Task: estimate the r2SCAN-D4//ωB97X-D3(BJ) result for gaseous GeOI (name: iodooxogermanium) (remark: not checked against measurements).
Answer: VIE 9.62 eV, adiabatic ionisation energy to the rearranged cation 8.45 eV and adiabatic electron affinity EA_ad 3.37 eV

Task: estimate the LDA result for Pca2₁ ZrO2 with Zn on 3.12% and Mo on 3.12% of the cation sites (cell and ions relaxed to zero stress, single Zr30ZnMoO64 SQS cell, single-domain state, 1 along the long axis, 3 along P measured from the fluorite phase) (remark: not checked against measurements).
Answer: stiffness tensor element c44 81 GPa, stiffness tensor element c55 87 GPa and stiffness tensor element c66 114 GPa